Calculated properties

Mo3Ru2Cu3 in R32 by DFT (PBEsol) → ΔHf 0.25 eV per atom
cubic perovskite CsMgF₃, started as P4/mbm by RPA@r2SCAN → ΔHf -3.46 eV per atom
AgIn2AsSe2 in I-4m2 by DFT (r2SCAN) → ΔHf -0.48 eV per atom
rhombohedral Bi2 Sc1 Se4 in R3̄m by DFT-LDA (remark: doubtful: it includes the strain energy of another functional's geometry) → ΔHf -0.75 eV per atom
C6H18B3Cl6N3Pb3 in R3c by SevenNet-0+D3(BJ) (machine-learned potential) → ΔHf -0.45 eV per atom
tetragonal Pt6 Sn1 Ta1 in P4/mmm by r2SCAN+rVV10 (remark: doubtful: it includes the strain energy of another functional's geometry) → ΔHf -0.57 eV per atom
monoclinic Al1 N4 Sc1 Y2 in C2/m by DFT-LDA → ΔHf -1.92 eV per atom
tetragonal Ag4 Al1 Sb2 Sn1 in P4̄m2 by DFT (r2SCAN) → ΔHf 0.15 eV per atom
rhombohedral Cu1 La1 S3 in R3̄c by DFT-LDA → ΔHf -1.23 eV per atom
orthorhombic Au2 Fe4 Pd1 in Cmmm by DFT (r2SCAN) (remark: doubtful: it includes the strain energy of another functional's geometry) → ΔHf 0.04 eV per atom
rhombohedral Ge1 Mo3 Nb3 Pb1 in R3 by WC → ΔHf -0.02 eV per atom
hexagonal B1 Co6 Ge2 in P6̄2m by DFT (PBEsol) → ΔHf -0.19 eV per atom
triclinic C₄H₅PO₄S in P1̄ by rVV10 → ΔHf -0.45 eV per atom
orthorhombic Ag1 Co1 Ni1 Rh1 in Cmm2 by DFT (PBEsol) → ΔHf 0.34 eV per atom
cubic Cu5 La1 in F4̄3m by OFR2 → ΔHf -0.10 eV per atom; vs observed: Cu5 La1 (P6/mmm): formation enthalpy -75.7 kJ/mol (298 K)
Cr3Cu in Cmmm by DFT (PBEsol) → ΔHf 0.16 eV per atom
In3Al3Sb2As4 in P3m1 by optB88-vdW → ΔHf -0.29 eV per atom
tetragonal Ag1 Ga2 Pt3 in P4/mmm by GAM (remark: doubtful: it relaxed to a cell whose proportions differ from the given one's by over 8%) → ΔHf -0.58 eV per atom
CaAl2ZrO6 in R3 by GAM → ΔHf -2.55 eV per atom
monoclinic C₄H₃BrN₂ in P2₁/c by PBEsol+D3(BJ) (remark: doubtful: it includes the strain energy of another functional's geometry) → ΔHf 0.01 eV per atom
NbAg3 in Fm-3m by mBEEF → ΔHf 0.37 eV per atom
rhombohedral Pt2 Sn3 in R3̄c by MACE-MPA-0 (machine-learned potential) → ΔHf -0.46 eV per atom
tetragonal Cu1 Ge2 Zr1 in P4/nmm by DFT (r2SCAN) → ΔHf -0.51 eV per atom
CaCu2O2 in I41/amd by MACE-MPA-0 (machine-learned potential) → ΔHf -1.51 eV per atom